Calculated properties

We ran HSE06 hybrid DFT on a Ga atom (bonded to 2 N at 2.00 to 2.01 Å and 1 Al at 2.77 Å; 2.3 Å from the defect's centre; 0.5 Å into the Al0.25Ga0.75N from the interface at the Ga face (0001) of Al0.25Ga0.75N) at an N vacancy (charge +1; 1.5 Å into the Al0.25Ga0.75N from the interface at the Ga face (0001) of Al0.25Ga0.75N) in a stack of Al2O3/Al0.25Ga0.75N(0001) interface (remark: one small model of the interface; the glass has partly ordered; includes a wider rearrangement of the stack; atoms move off their sites) and found that its intrinsic-atomic-orbital (IAO) charge of Ga (ground state) is 0.43 e.
When the dissociation of adsorbed Ir(CH2CHCH2)(CO)3 into adsorbed Ir(CH2CHCH)(CO)3 and H on the Al/Ir-terminated IrAl(110) surface is calculated with r²SCAN+rVV10//rev-vdW-DF2 (remark: this method puts whole depositions too far uphill), the reaction energy (each species adsorbed separately) is 0.04 eV.
We ran r²SCAN+rVV10 on a shorted capacitor of polar (Pca21) Hf0.5Zr0.5O2 (001) between Ta-ended TaN(111) electrodes (8 cation planes thick, ordered alloy, rock-salt TaN strained to fit the film, abrupt single-domain model, polarization counted from cubic fluorite, polarized from bottom to top, with one O moved from the film's outermost layer into the electrode at the bottom interface, one per 79 Å², neutral cell, planes counted from the interface that the polarization points away from) (remark: not checked against measurements; an electrode reconstructed; the defect is spread over several sites) and found that its mean cation Bader charge in cation plane 7 is 2.66 e and its mean cation Bader charge in cation plane 8 is 2.16 e.
When a phosphorus-on-silicon substitution neighboring an oxygen-on-nitrogen substitution in β-silicon nitride (charge +1, spin 1/2, on the N site with 3 Si at a mean 1.73 Å, about Cs symmetry, nucleus: N with 1 P at 1.65 Å and 2 Si at 1.78 Å, 1.65 Å from the atom with the most spin) is calculated with HSE06 hybrid DFT (remark: this charge is never the stable one), the net p spin on the atom (in its PAW sphere) is 0.092 electrons.
When orthorhombic Al2Ti [Cmmm] (0.2 at.% off stoichiometry on the Ti-rich side, lattice constants a < b) is calculated with r²SCAN + dilute-defect thermodynamics (remark: this method missed its lab check on diffusion in compounds), the effective activation energy at 300 °C of diffusion by the Al vacancy, formation plus migration (along a) is 2.53 eV and the effective activation energy at 300 °C of diffusion by the Al interstitial, formation plus migration (along a) is 4.30 eV.
When gaseous B(SH)3⁻ (doublet, anion of: tris(sulfanyl)borane) is calculated with ωB97X-D3(BJ) (remark: the ion is at best metastable), the Hirshfeld charge on the B atom is -0.19 e, the least positive Hirshfeld charge on one sulfanyl ligand is -0.29 e, the most positive Hirshfeld charge on one sulfanyl ligand is -0.25 e, the Hirshfeld spin population on the B atom is 0.57, the lowest Hirshfeld spin population on one sulfanyl ligand is 0.13 and the highest Hirshfeld spin population on one sulfanyl ligand is 0.17.
When the MoO(OH)F2* + H* → MoOF2* + H2O* step on the (110) surface of Mo is calculated with optB88-vdW//rev-vdW-DF2 (remark: this method puts whole depositions too far uphill), the reaction energy (each species adsorbed separately) is 1.20 eV.
When C in an interstitial site at the commensurate NiAl(110)/low-quartz SiO2(0001) interface with O termination on the SiO2 side (lowest-energy interstitial site, 1 solute per 1.74 nm², 15:8 surface-cell coincidence, twist 30°, SiO2 strain 2.9% and 0.8%) is calculated with r2SCAN meta-GGA (remark: not checked against measurements; an idealized interface, with no sites tried inside the SiO2; the partner has distorted), the segregation energy from an interstitial site in bulk NiAl (negative if bound) is -2.41 eV.
When a pair of neutral K and La atoms in vacuum (lowest-lying state found, central collision (b = 0), energy in the centre-of-mass frame) is calculated with scalar-relativistic Hartree-Fock (remark: not checked against measurements), the distance of closest approach (at 1 eV) is 2.823 Å, the distance of closest approach (at 3 eV) is 2.380 Å, the distance of closest approach (at 10 eV) is 1.948 Å, the distance of closest approach (at 30 eV) is 1.567 Å, the distance of closest approach (at 100 eV) is 1.179 Å and the distance of closest approach (at 300 eV) is 0.879 Å.
We ran r2SCAN meta-GGA on Ba on Hf's site in monoclinic HfO2 [P21/c] (net spin 1 μB at charge +1 and 0 μB at charge 0) (remark: this method missed its lab check) and found that its transition level above valence band (+1/0) is 0.14 eV and its transition level below conduction band (+1/0) is 4.44 eV.
We ran DFT (PBEsol) on layered hexagonal (held flat) AlN with Sc on 25% of the cation sites (clamped to the wurtzite phase's (0001) plane at +3% biaxial strain, one quasi-random Al36Sc12N48 cell) (remark: not checked against measurements) and found that its energy relative to the wurtzite film is 68.4 meV per formula unit.
We ran r²SCAN+rVV10 on NF3 on clean Ti(0001) (coverage 0.84 per nm², reacted: split into N (on Ti) and 3 × F (on Ti), 3 F-N bonds opened) (remark: this method missed its lab check; the slab's magnetism is unchecked; the slab's magnetism is probably much exaggerated; other products may be lower) and found that its reactive adsorption energy from the gas (negative if exothermic) is -19.21 eV.
When CH2CH2OH(ads) → CH2CHOH(ads) + H(ads) on the Ni(111) surface is calculated with r²SCAN+rVV10//rev-vdW-DF2 (remark: not checked against measurements), the reaction energy (each species adsorbed separately) is -0.27 eV.
When gaseous SeI4⁺ (doublet, rearranged, cation of: selenium tetraiodide) is calculated with ωB97X-D3(BJ), the zero-point energy is 0.068 eV and the highest harmonic wavenumber is 291 cm-1.
When one Cl2 molecule in organosilicate glass (SiCOH) with one methyl group to three Si (modelled as Si30C10O55H30) (at one cell's lowest site, centred 2.51 Å from the nearest atom of the undisturbed glass, closest contact Cl to H 2.92 Å) is calculated with r²SCAN+rVV10 (remark: not checked against measurements; the glass is a bond-switching model), the solution energy (from the free gas, negative if bound) is -0.54 eV and the zero-point correction to the solution energy is 0.02 eV.
When the reaction InCl(g) → InCl* (adsorption of a growth species) on GaP(001)-(2×2):H (one H on each dimer, 1.18 nm² cell) is calculated with HSE06-D3(BJ)//r²SCAN+rVV10 (remark: its k-points omit Γ, so the gap may be too wide), the calculated gap of the thin slab with its surface states (before adsorption) is 2.46 eV, the highest occupied level of the slab (before adsorption, relative to vacuum) is -5.35 eV, the lowest unoccupied level of the slab (before adsorption, relative to vacuum) is -2.90 eV, the calculated gap of the thin slab with its surface states (with the molecule adsorbed) is 2.42 eV, the highest occupied level of the slab (with the molecule adsorbed, relative to vacuum) is -5.27 eV and the lowest unoccupied level of the slab (with the molecule adsorbed, relative to vacuum) is -2.85 eV.
When an isolated pair of neutral S and Ar atoms (lowest electronic state found, head-on collision, by centre-of-mass energy) is calculated with scalar-relativistic CCSD(T) (remark: not checked against measurements), the distance of closest approach (at 1000 eV) is 0.4398 Å.
When the gas-phase reaction TiCp(OiPr)3 → TiCp(OiPr)2 + OiPr is calculated with r²SCAN-D4//PBE0-D3(BJ) (remark: not checked against measurements), the bond dissociation enthalpy at 298 K is 365.7 kJ/mol.
When a surface Al atom (bonded to 6 Ru and 3 Al, and to N of the adsorbate; 0.1 Å above the adsorbate-free surface's top heavy atom) beside intact adsorbed NH on bare RuAl(110) surface (adsorption density 1.00 nm⁻²) is calculated with r²SCAN+rVV10, the shortest bond length Al-Ru is 2.51 Å, the longest bond length Al-Ru is 2.75 Å, the shortest bond length Al-Al is 2.89 Å, the longest bond length Al-Al is 2.99 Å and the bond length Al-N (to the adsorbate) is 1.87 Å.
We ran ωB97M-V/SMD//B3LYP-D4 with 12 explicit outer waters plus a DLPNO-CCSD(T) correction found without them on the aqueous-phase complexation reaction Sn(OH)4(H2O)2 + C2H5NO2 ⇌ Sn(C2H4NO2)(OH)3(H2O) + 2 H2O (ligand, in any protonation state: glycinate) (remark: not checked against measurements, and ωB97M-V/SMD's mean absolute error on binding constants is 1.8 log units) and found that its log10 of the equilibrium constant at 25 °C is 4.6.
We ran r²SCAN-D4//ωB97X-D3(BJ) on the gas-phase ion-pair formation e⁻ + Os(OH)4 → Os(OH)3⁺ + OH⁻ + e⁻ (remark: not checked against measurements; a ground state's spin is unsure) and found that its thermochemical threshold energy at 0 K is 9.32 eV.
We ran r2SCAN meta-GGA on an O atom (bonded to 3 Ga; 3.78 Å from the defect) at interstitial H (charge +1; as a hydroxyl; nearest metals Ga at 2.4 Å, Ga at 2.4 Å, Ga at 2.7 Å, Ga at 2.8 Å and Ga at 3.0 Å) in a-In-Ga-O (cation ratio In:Ga = 1:2) (remark: not checked against measurements; a learned potential made the glass; includes a lasting rearrangement of the glass; without the cell's charged background, about 0.2 eV higher per unit of positive charge; with the core hole its sign may differ) and found that its initial-state O 1s binding-energy shift (relative to its element's mean in the defect-free film) is 0.00 eV and its initial-state O 1s binding-energy shift (relative to the same atom without the defect) is -0.02 eV.
When one N2 molecule in silicon oxycarbide (amorphous, 9 at% C, 0 at% H, model formula Si42C10O64) (passing through a ring of 9 Si and 9 O at one periodic cell's bottleneck, centred 2.44 Å from the nearest atom of the undisturbed structure, closest contact 2.56 Å between N of the gas and O of the glass) is calculated with transition-state theory on r²SCAN+rVV10 (remark: not checked against measurements; the glass is a bond-switching model; for the intact gas, which may also react with the glass; uncertain by an order of magnitude or more; a real film may be far more permeable), the log10 of the permeability in mol/(m s Pa) (that cell's, dilute gas, 25 °C) is -21.1, the log10 of the permeability in mol/(m s Pa) (that cell's, dilute gas, 200 °C) is -18.8, the log10 of the permeability in mol/(m s Pa) (that cell's, dilute gas, 400 °C) is -17.6 and the log10 of the permeability in mol/(m s Pa) (that cell's, dilute gas, 900 °C) is -16.3.
We ran HSE06 on r²SCAN+rVV10 geometries on non-polar orthorhombic (Pbcn) HfO2 with Nb on 12.5% of the cation sites and N on 6.25% of the anion sites (stress-free, one quasi-random Hf28Nb4O60N4 cell) (remark: not checked against measurements) and found that its highest filled level relative to the polar Pca21 phase's (aligned at the anions) is -0.15 eV and its lowest empty level relative to the polar Pca21 phase's (aligned at the anions) is 0.40 eV.
When gaseous SiH3N(CH3)2 (10 Pa in 100 Pa of N2) is calculated with unimolecular rate theory on PBE0-D3(BJ) (remark: the same calculation in ωB97M-V missed its lab check on main-group rates), the log10 of the total one-step unimolecular decomposition rate in s⁻¹ (100 °C) is -20.7, the log10 of the total one-step unimolecular decomposition rate in s⁻¹ (200 °C) is -13.4, the log10 of the total one-step unimolecular decomposition rate in s⁻¹ (300 °C) is -8.7, the log10 of the total one-step unimolecular decomposition rate in s⁻¹ (400 °C) is -5.3 and the temperature at which the total one-step unimolecular decomposition rate reaches 0.01 s⁻¹ is 540 °C.
We ran r²SCAN+rVV10 on acetic acid adsorbed on bare GaAs(110) (coverage 0.74 per nm², intact) and found that its net Bader charge on the adsorbate is -0.03 e and its vacuum level shift on adsorption is -0.59 eV.
We ran ωB97M-V without VV10//ωB97X-D3(BJ) on gaseous InCl2(OEt) (name: dichloro(ethoxo)indium) and found that its dipole moment is 1.85 D.
We ran HSE06-D3//r²SCAN+rVV10 on H2O on fluorinated cubic bixbyite Y2O3(111) at 9.3 F nm⁻² (molecularly adsorbed at 0.52 per nm²) (remark: not checked against measurements; one of several forms of this termination) and found that its adsorption energy (negative if bound) is -0.82 eV.
When a C atom (in a molecule with no bond to the surface; bonded to O and Co; one of 6 alike) of intact adsorbed dicobalt hexacarbonyl tert-butylacetylene on a-SiO2 functionalized with OH at 4.1 groups/nm² (adsorption density 0.69 nm⁻²) is calculated with r²SCAN ΔSCF on r²SCAN+rVV10 geometries (remark: not checked against measurements; one small patch, and a learned potential made the glass; the surface is metastable, as it has a lower form), the initial-state part of the C 1s shift (relative to C bonded to O and Co in gaseous CCTBA) is 0.08 eV.
We ran rev-vdW-DF2//r²SCAN+rVV10 on the reaction O-H* + O-GaMe2* → (O)2GaMe* + CH4 (later ligand exchange; following O-H* + GaMe3 → O-GaMe2* + CH4; the grafted Ga is bonded to one O and one OH of the surface) on hydroxylated rutile SnO2(110) with 4.7 terminal and 4.7 bridging OH groups per nm² (surface cell area 1.29 nm²) (remark: not checked against measurements; sensitive to the slab's thickness) and found that its reaction energy (to the separated products, at the best site found) is 0.18 eV.
When a vacancy of Se in free-standing monolayer WSe2 (2H) under 2% biaxial compression is calculated with r²SCAN+rVV10 + SOC (remark: such values missed their lab check), the transition level above valence band (0/-1) is 1.35 eV, the transition level below conduction band (0/-1) is 0.07 eV and the transition level relative to the vacuum level (0/-1) is -3.67 eV.
When the gas-phase dissociative ionization e⁻ + GaMe2(OSiH3) → GaMe2⁺ + SiH3O + 2 e⁻ is calculated with CCSD(T)//ωB97X-D3(BJ) (remark: not checked against measurements), the thermochemical threshold energy at 0 K is 11.03 eV.